Relaxed structures from a DFT study of the gas-phase ligand exchange MoCp2Cl2 + AlCl3 → MoCpCl3 + AlCpCl2

They can include metastable forms and fragments. Learned potentials proposed many of the starting structures.

A free molecule (5 C, 3 Cl, 5 H and 1 Mo atoms, triplet), relaxed in ωB97X-D3(BJ):
14
pbc="F F F"
Mo 0.212 -0.968 -0.652
C -0.858 1.113 -0.447
H -1.528 1.452 -1.236
C 0.532 1.39 -0.364
H 1.112 1.992 -1.063
C 1.036 0.708 0.775
H 2.078 0.682 1.091
C -0.033 0 1.39
H 0.036 -0.644 2.267
C -1.215 0.252 0.627
H -2.202 -0.167 0.822
Cl -0.865 -1.079 -2.654
Cl 2.352 -1.743 -0.616
Cl -0.658 -2.989 0.061

A free molecule (5 C, 3 Cl, 5 H and 1 Mo atoms, singlet), relaxed in ωB97X-D3(BJ):
14
pbc="F F F"
Mo 0.36 -0.939 -0.619
C -1.31 0.093 0.668
H -2.266 -0.408 0.813
C -0.961 0.901 -0.447
H -1.601 1.151 -1.292
C 0.403 1.3 -0.282
H 0.978 1.909 -0.978
C 0.873 0.731 0.935
H 1.888 0.809 1.32
C -0.18 -0.021 1.52
H -0.122 -0.605 2.438
Cl 0.52 -0.736 -2.914
Cl 2.545 -1.53 -0.404
Cl -1.125 -2.657 -0.758

The reactants' complex (1 Al, 10 C, 5 Cl, 10 H and 1 Mo atoms, singlet), relaxed in ωB97X-D3(BJ):
27
pbc="F F F"
Mo 0.254 0.355 -0.466
C -1.252 -1.221 -1.354
H -1.15 -2.279 -1.124
C -2.001 -0.303 -0.605
H -2.581 -0.544 0.285
C -1.826 0.991 -1.2
H -2.298 1.914 -0.868
C -0.947 0.876 -2.302
H -0.613 1.674 -2.963
C -0.562 -0.504 -2.375
H 0.141 -0.929 -3.088
C 0.161 0.5 1.788
H -0.226 -0.295 2.422
C 1.533 0.723 1.454
H 2.355 0.061 1.72
C 1.637 1.902 0.687
H 2.551 2.283 0.238
C 0.337 2.423 0.478
H 0.092 3.33 -0.072
C -0.572 1.576 1.206
H -1.638 1.746 1.333
Cl 1.541 -1.79 -0.274
Cl 2.107 0.787 -1.974
Al 0.874 -3.087 1.438
Cl -1.242 -2.873 1.619
Cl 1.47 -5.017 0.853
Cl 1.856 -2.299 3.145

An intermediate (1 Al, 10 C, 5 Cl, 10 H and 1 Mo atoms, singlet), relaxed in ωB97X-D3(BJ):
27
pbc="F F F"
Mo 1.309 -0.26 0.109
C -0.452 -1.177 -2.079
H 0.351 -1.728 -2.57
C -1.722 -1.635 -1.825
H -2.117 -2.626 -2.051
C -2.461 -0.577 -1.143
H -3.557 -0.495 -1.109
C -1.596 0.542 -1.032
H -1.885 1.518 -0.64
C -0.328 0.182 -1.559
H 0.351 0.924 -1.987
C 1.719 0.537 2.138
H 1.798 -0.171 2.961
C 2.78 0.95 1.274
H 3.81 0.6 1.302
C 2.239 1.873 0.332
H 2.782 2.325 -0.494
C 0.862 2.026 0.602
H 0.167 2.634 0.025
C 0.527 1.196 1.703
H -0.469 1.078 2.128
Cl 2.605 -2.132 0.564
Cl 2.675 -0.127 -1.82
Al -2.419 -1.195 0.833
Cl -3.005 0.412 2.088
Cl -0.345 -1.761 1.246
Cl -3.617 -2.912 1.004
